| formula | space group | system | functional | remark | result |
|---|---|---|---|---|---|
| clean Cu(111) surface | - | surface Cu atom (bonded to 9 Cu, and to Cl of the adsorbate; 0.1 Å above the adsorbate-free surface's top heavy atom; one of 2 alike) beside intact adsorbed MoO2Cl2, surface concentration Γ = 1.14 nm⁻² | r²SCAN on r²SCAN+rVV10 geometries | partly dissociated, with a bond stretched by over 18%; at best metastable, as a reacted form is lower | Bader charge of Cu (ground state) 0.14 e; Bader charge of Cu (with the core hole, counting its charge) 0.64 e; range of the initial-state Cu 2p3/2 shifts over the like atoms (highest less lowest) 0.06 eV |
| sphalerite-type Al0.67Sc0.33N with Ca and Hf occupying 2.08% and 2.08% of the cation sublattice, respectively | - | stress-free, Al30Sc16HfCaN48 SQS supercell, one configuration | HSE06 on r²SCAN+rVV10 geometries | not checked against measurements | energy relative to the wurtzite phase 125.9 meV per formula unit |
| OH-terminated α-Al2O3(0001) with 15.3 bridging OH nm⁻² | - | band of the bend of OH bonded to two Al (the 2nd highest in wavenumber of 4 such; 2 modes per cell) at the reacting site before the step O-H* + SiMe3Cl → O-SiMe3* + HCl, in-plane cell area of 1.4 nm² | HSE06-D3(BJ) | not checked against measurements | infrared intensity (per cell, field normal to the surface) 19 km/mol |
| amorphous In-Ga oxide (In:Ga = 2:1) | - | In atom (bonded to 5 O; 3.63 Å from the defect) at an O vacancy holding two H (charge 0; as two H on metals; the missing O was bonded to 3 In and 1 Ga; nearest metals Ga at 1.9 Å, In at 2.2 Å, In at 2.3 Å, In at 2.5 Å and In at 3.4 Å) | HSE06 on r²SCAN geometries | such values missed their lab check, which had only other elements; a learned potential made the glass | quadrupole coupling C_Q of ¹¹⁵In -198 MHz |
| Rh | No. 225 | (3 -1 1) surface plane, miscut from (100), without reconstruction | r²SCAN+rVV10 on rescaled PBEsol geometries | not checked against measurements | surface energy 3.05 J/m2 |
| amorphous In-Ga-Zn-O (In:Ga:Zn = 1:1:4) | - | O atom (bonded to 4 Zn; 3.67 Å from the defect) at an O vacancy (charge +2; the missing O was bonded to 1 In, 1 Ga and 1 Zn; nearest metals Ga at 1.9 Å, In at 2.1 Å, Zn at 2.3 Å, Zn at 3.2 Å and Zn at 3.3 Å) | LAK on r²SCAN geometries | such values missed their lab check; a learned potential made the glass; includes a lasting rearrangement of the glass | quadrupole coupling C_Q of ¹⁷O 1.28 MHz |
| ferroelectric LiNbO3 | No. 161 | point defect Ru_i | HSE06 | a lower state may be missing; less sure for a partly filled d or f shell; an unsure finite-size correction; the carriers may be the host's own; a charge may not be stable; the host's gap is unsure; this method missed its lab check | transition level above valence band (+6/+5) 0.41 eV; transition level below conduction band (+6/+5) 4.82 eV |
| neutral hydrolysis of the B-F bond of [B(OH)F2-F]⁻ in water | - | 3 further explicit waters, in pure water, dissociative path | LC-ωPBE-D3(BJ)/SMD//B3LYP-D4 | this method missed its lab check; rough, as its top isn't a saddle | Gibbs energy barrier at 25 °C (largest rise from the reactants or any minimum reached first) 95.2 kJ/mol; log10 of the Eyring rate per bond in s⁻¹ (25 °C, in pure water) -3.9 |
| NiSi2 | No. 225 | point defect Mg_Ni | PBEsol | not checked against measurements | change in formation energy at a hydrostatic volume change of -1.5% 255 meV; change in formation energy at a hydrostatic volume change of +1.5% -253 meV; change in formation energy at -2% biaxial strain in the (001) plane 133 meV; change in formation energy at +2% biaxial strain in the (001) plane -115 meV; change in formation energy at -1% strain under uniaxial stress along [100] 39 meV; change in formation energy at +1% strain under uniaxial stress along [100] -24 meV |
| In-doped polar orthorhombic Hf0.5Zr0.5O2 (Pca2₁) with In on 18.8% of cation sites and charge-compensating vacancies on 4.69% of O sites | - | stress-free, Hf13Zr13In6O61 SQS supercell, one configuration | LDA | the polar phase is strongly distorted; a more distorted form of the stress-free polar phase is lower | mean static permittivity (at fixed strain) 26.4; static permittivity along the long axis a (at fixed strain) 22.9; static permittivity along b (at fixed strain) 26.2; static permittivity along the polar axis c (at fixed strain) 30.0 |
| clean W(110) surface | - | F atom (bonded to 2 W of the surface) of reacted ClF3 (split into Cl (on W) and 3 × F (on W)), surface concentration Γ = 0.88 nm⁻² | r²SCAN ΔSCF on r²SCAN+rVV10 geometries | not checked against measurements; other products may be lower | core-level F 1s binding-energy shift (relative to F bonded to Cl in gaseous ClF3, the mean over its unlike such atoms, after adding the adsorbate-free surface's work function) -3.78 eV; initial-state part of the F 1s shift (relative to F bonded to Cl in gaseous ClF3, the mean over its unlike such atoms, after adding the adsorbate-free surface's work function) -0.64 eV; final-state (screening) part of the F 1s shift (relative to F bonded to Cl in gaseous ClF3, the mean over its unlike such atoms, after adding the adsorbate-free surface's work function) -3.14 eV |
| breaking of the Si-N bond in a cluster model of SiCN, Si(OH)3-N(CH3)2, on reaction with HF2⁻ in the aqueous phase | - | plus 3 explicit H2O, etchant conc. 1 M, proceeding associatively | LC-ωPBE-D3(BJ)/SMD//B3LYP-D4 | this method missed its lab check; the change with temperature is unreliable; ωB97M-V's Si-N barriers are far below those from measured etch rates | log10 of the Eyring rate per bond in s⁻¹ (80 °C, 1 mol/L of etchant) 8.0 |
| Si2N2O | No. 36 | (O_N + V_N) complex, defect charge of -2 | r2SCAN | such values missed their lab check | initial-state N 1s binding-energy shift from the perfect crystal (one atom 3.1 Å from the defect's centre) -1.84 eV; initial-state O 1s binding-energy shift from the perfect crystal (one atom 3.1 Å from the defect's centre) -1.33 eV; initial-state N 1s binding-energy shift from the perfect crystal (one atom 3.5 Å from the defect's centre) -1.39 eV; initial-state O 1s binding-energy shift from the perfect crystal (one atom 3.6 Å from the defect's centre) -1.21 eV |
| substitutional H_O defect at the (010) 180° domain wall of Pca2_1 HfO2 | - | DW: locally Pbca (tetragonal pattern inverted, polar layers in register), charge: +1, defect position in nonpolar parent cell: (0.25, 0.75, 0.25), site: 3-fold O, DW area per defect: 53 Å² | HSE06 on r²SCAN+rVV10 geometries | not checked against measurements; uncorrected for its images' field, which can attract the wall | binding energy to the wall (positive if they attract) 0.000 eV; size of its energy difference between the two domains 0.001 eV |
| the gas-phase dissociative electron attachment e⁻ + MoF5(NH2) → MoF5 + NH2⁻ | - | - | r²SCAN-D4//ωB97X-D3(BJ) | not checked against measurements | thermochemical threshold energy at 0 K 1.89 eV |
| Al-substituting Si at the [001] symmetric tilt Σ5 (210) grain boundary in CsCl-type RuAl | - | 1.19 nm² per solute atom | r2SCAN | not checked against measurements; the host has moments that may be an artifact | Rice-Wang change in the work of separation per solute atom (negative if embrittling) (solute at its most stable site on either fracture surface) 0.27 eV; change in the work of separation per area (solute at its most stable site on either fracture surface) 0.04 J/m²; free-surface segregation energy from a substitutional site in bulk RuAl (negative if bound) (solute at its most stable site on either fracture surface) -0.12 eV |